Simulation summary

We ran r2SCAN+rVV10 on the (101) face of MgAl (space group P4/mmm, No. 123) and found that its surface energy is 0.83 J/m2.
When Zn2SiTe4 (space group I-42m, No. 121) is calculated with r2SCAN+rVV10, the bulk modulus is 36 GPa.
We ran DFT (r2SCAN) on Pt2InBi (space group P-6m2, No. 187) and found that its bulk modulus is 126 GPa.
We ran DFT (r2SCAN) on D019 MoRh3 (space group P6_3/mmc, No. 194) and found that its energy of formation is -0.26 eV/atom.
We ran Boltzmann equation in r2SCAN+U on Mg4VO5 (space group I4/m, No. 87) and found that its share of the lattice thermal conductivity that is tunnelling between modes at 300 K by the Boltzmann equation in r2SCAN+U is 1.61 % and its mean width of the phonons, as a share of their frequency, in r2SCAN+U at 300 K is 0.7 %.
When LiGeTe2 (space group P-1, No. 2) is calculated with an optimally tuned hybrid (PBE-based, with a spin-orbit correction), the calculated excess of the least direct gap over the band gap, by the optimally tuned hybrid is 0.21 eV.
We ran r2SCAN+U on BaCuO2(O2) (space group P-1, No. 2) and found that its density is 4.89 g/cm³ and its energy above competing phases is 54 meV/atom.
When the (401) face of monoclinic lutetium oxide is calculated with DFT (r2SCAN), the surface energy is 1.17 J/m2.